Ca2LaVN4 (space group Pmn2_1) | r²SCAN | mean Ca Bader volume: 13.4 Å^3 | mean La Bader volume: 21.9 Å^3 | mean V Bader volume: 8.3 Å^3 | mean N Bader volume: 18.9 Å^3
MnFe3Sn2(PO4)6 (space group R3) | r2SCAN+U shifted to the HSE06 gap | computed energy difference ΔE (absorption onset minus band gap): 0.08 eV | threshold energy for direct absorption of 10 per micrometer: 1.32 eV | direct absorption coefficient at 589 nm: 0.53 per μm | theoretical maximum power conversion efficiency of a 0.5 μm thick solar cell from direct absorption: 10.0 %